DFT results

Crystal & Space group & System & Functional & Remark & Result \\
\hline
MgZnO$_{2}$ (magnesium zinc oxide) & No. 26 & C$_{Zn}$ center, atomically ordered alloy & r²SCAN with HSE06 band edges & a further charge may be stable; a charge may not be stable & max. stable charge state q 2 e; minimum stable charge q$_{min}$ 0.00 e \\
amorphous GeS$_{2}$ network & - & reaction Ge-S + HCl → Ge-Cl + H-S of one molecule with one Ge-S bond, product state for one 2.34 Å Ge–S bond chosen for a low-energy transition state, attacked Ge bonded to 2 S, leaving S bonded to 2 Ge with a bond angle of 83° & r²SCAN+rVV10 & a learned potential made the glass & net Bader charge of the germanium atom under attack 0.97 e; partial charge (Bader) on the leaving S -0.38 e; atoms-in-molecules (AIM) net charge of the molecule's chlorine -0.58 e; q$_{Bader}$(transferred H) 0.04 e \\
amorphous InGaZnO_x (In/Ga/Zn molar ratio 5/1/3) & - & O atom (bonded to 2 In and 1 Zn; 3.83 Å from the defect) at an O vacancy holding one H (charge +1; as H on metal; the missing O was bonded to 1 In, 1 Ga and 1 Zn; nearest metals Ga at 1.7 Å, Zn at 1.8 Å, In at 2.3 Å, Zn at 3.4 Å and In at 3.5 Å) & HSE06 on r²SCAN geometries & such values missed their lab check; a learned potential made the glass & ¹⁷O NMR quadrupolar coupling parameter C_Q 4.64 MHz \\
α-cristobalite SiO2(101) with 4.9 single silanols per nm² & - & reaction O-WF5* + MeOH → O-WF4(OMe)* + HF (co-reactant's ligand exchange; following O-H* + WF6 → O-WF5* + HF; the grafted W is bonded to one O of the surface), 1.63 nm² cell & r²SCAN+rVV10 & - & post-reaction HOMO level of the slab relative to E$_{vac}$ (any gaseous by-product removed) -8.11 eV; energy of the slab's lowest unoccupied state relative to the vacuum level after reaction and removal of any gas-phase product -4.26 eV; shift in the cell's dipole toward the vacuum after the step and purge of any gaseous product, referenced to the pre-step surface 0.31 e Å \\
amorphous SiCN:H with a hydrogen content of 21 at.% (simulation cell Si$_{46}$N$_{32}$C$_{26}$H$_{28}$) & - & reaction Si-N + H2 → Si-H + H-N of one molecule with one Si-N bond, cleavage of one 1.94 Å bond selected for a low-lying TS, attacked Si coordinated to 2 N and 2 C, departing N to 3 Si at 103° and 144° relative to the cleaved bond & r²SCAN on r²SCAN+rVV10 geometries & not checked against measurements; the glass is a bond-switching model; this glass's gap and easiest reactions may be those of defects & reactant complex energy with respect to the isolated molecule and the empty glass 0.50 eV \\
P21/c ZrO$_{2}$ co-doped with 6.25% Y on the cation sublattice and 3.12% H on the anion sublattice & - & 0 GPa, Zr$_{30}$Y$_{2}$O$_{62}$H$_{2}$ quasirandom supercell, single configuration & r²SCAN+rVV10 & - & mass per unit volume 5.731 g/cm³; effective polar phonon wavenumber 356 cm-1 \\
rhombohedral lanthanum aluminate & - & Ca$_{La}$-Hf$_{Al}$ associate, global-minimum configuration found for each charge state & HSE & rough, as the host's stress is far from linear; not checked against measurements & ΔV$_{rel}$ (q = +1, E$_{F}$ = E$_{V}$) 14.0 Å^3; relaxation volume in charge state +1 with the Fermi level at the conduction band minimum 12.5 Å^3 \\
reaction Ni(tmeda)* → Ni(CH3N(CH2)CH2CH2N(CH3)CH3)* + H* on Al-terminated Ni2Al3(10-11) & - & tmeda: tetramethylethylenediamine & rev-vdW-DF2 & this method puts whole depositions too far uphill & ΔE$_{rxn}$ (species adsorbed separately) -0.33 eV \\
polar o-Hf$_{0.25}$Zr$_{0.75}$O$_{2}$ with 12.5% of the cations replaced by Ga and 3.12% of the O sites left vacant as compensation & - & 0 GPa, Zr$_{21}$Hf$_{7}$Ga$_{4}$O$_{62}$ quasirandom supercell, single configuration & GGA-PBEsol & not checked against measurements; the polar phase is strongly distorted & ⟨ε$_{∞}$⟩ 5.23 \\
HfF$_{4}$(g) + 3 SiH$_{3}$CH$_{3}$(g) → HfSi(s) + 2 SiF$_{2}$(g) + 3 H$_{2}$(g) + 3 CH$_{4}$(g) & - & - & optB88-vdW//rev-vdW-DF2 & this method missed its lab check, putting depositions too far uphill & electronic energy change of the reaction, ΔE 1.95 eV; reaction free energy at 200 °C with each gas at 1 bar -0.23 eV; reaction free energy at 300 °C with each gas at 1 bar -0.67 eV; reaction free energy at 400 °C with each gas at 1 bar -1.12 eV \\
wurtzite BeO & P63mc & La on Be's site, charge +1, no free-carrier scattering, 1e20 defects/cm³ & r²SCAN + T-matrix and Boltzmann transport & this method missed its lab check on dopants that give free carriers & average defect scattering rate of 3 THz phonons from mass contrast alone 46 ns⁻¹; average defect scattering rate of 4 THz phonons from mass contrast alone 750 ns⁻¹; average defect scattering rate of 6 THz phonons from mass contrast alone 100 ns⁻¹; average defect scattering rate of 8 THz phonons from mass contrast alone 52 ns⁻¹; average defect scattering rate of 12 THz phonons from mass contrast alone 48 ns⁻¹; average defect scattering rate of 16 THz phonons from mass contrast alone 58 ns⁻¹ \\
Si$_{3}$H$_{8}$ adsorbate on the Si termination of TiSi$_{2}$(111) (C54 structure) with an existing iodine adlayer of 5.9 atoms nm⁻² & - & A = 1.36 nm² & rev-vdW-DF2 & it may split as it lands; the layer has a lower arrangement that the search missed & d$_{max}$(Si-H) within the adsorbate 1.50 Å; Si–Si bond distance in the adsorbate 2.35 Å \\
polar o-phase (Pca21) Hf$_{0.5}$Zr$_{0.5}$O$_{2}$ (111) layer between two grounded Rh (111) contacts & - & t$_{FE}$ = 10 cation layers, ordered alloy, Rh (FCC) strained to match the FE, single domain, abrupt metal/FE interfaces, P = 0 for cubic fluorite & RPBE on r²SCAN+rVV10 geometries & the same calculation in HSE06 missed its lab check & n-type Schottky barrier with polarisation pointing away from the interface 1.87 eV; electron barrier Φ$_{e}$ at the interface with positive bound polarization charge 1.96 eV; Schottky barrier for holes Φ$_{Bp}$ (P away from the contact) 2.27 eV; φ$_{Bp}$ at the interface where P points from the film into the electrode 2.18 eV \\
pristine monoclinic HfO$_{2}$(001) & - & surface Hf atom (bonded to 6 O, and to F of the adsorbate; 1.1 Å below the adsorbate-free surface's top heavy atom) beside intact adsorbed SiF4, θ = 0.95 nm⁻² & PBEsol ΔSCF on r²SCAN+rVV10 geometries & its lab check passed, but had no case like this; the surface is metastable, as it has a lower form; its calibration, in a metal, may not carry over; at best metastable, as a reacted form is lower; a bond of the surface opens; less sure for a transition metal in a compound & Hf 4f7/2 core-level binding energy (CLBE, from the surface's pre-adsorption vacuum level, aligned to one measured peak) 22.05 eV \\
amorphous Ga-Zn oxide (Ga:Zn = 1:5) & - & Zn atom (bonded to 4 O; 2.69 Å from the defect) at interstitial H (charge -1; as a hydroxyl; nearest metals Zn at 2.4 Å, Zn at 2.6 Å, Zn at 2.7 Å, Zn at 2.7 Å and Zn at 2.7 Å) & HSE06 on r²SCAN geometries & such values missed their lab check; a learned potential made the glass; metals trap two of the electrons, and in HSE06 such forms are almost never as stable as charge +1; includes a lasting rearrangement of the glass; the sign means little, as η is near 1 & C_Q(⁶⁷Zn) 30.8 MHz \\
silicon-I & - & Pt$_{Si}$-Sb$_{Si}$ associate, overall spin moment 1 μB when the defect charge is 0, 0 μB when it is -1 & HSE & the spin is unsure; such energies were too low in their lab check & vertical photoionization energy for electron emission from charge state -1 0.43 eV; photon energy of vertical emission on hole capture at charge -1, if radiative 0.71 eV; vertical photoionization energy for hole emission from charge state 0 1.11 eV \\